First-principles data

Compound & Symmetry & Theory & σ$_{abs}$ at the first F K-edge XAS peak (BSE) [Mb] \\
\hline
CaMgF$_4$ & C2/c & the Bethe-Salpeter equation for an X-ray absorption spectrum (on r2SCAN's bands) & 1.33 \\